Computed values

| crystal | symmetry | case | method | median free path ℓ of the phonons that carry heat [nm] | median group velocity v_g of the heat carriers [km s⁻¹] | median lifetime of heat-carrying phonons [ps] |
|---|---|---|---|---|---|---|
| Bi2CaMg2 | P-3m1 | T = 300 K | r2SCAN+rVV10 | 63 | 1.7 | 38 |